[HSE06 with spin–orbit coupling] Ba3Sb2O (space group Pbam): intrinsic carrier density at 600 K = 2.6e+16 per cm³, intrinsic carrier density at 900 K = 9.5e+17 per cm³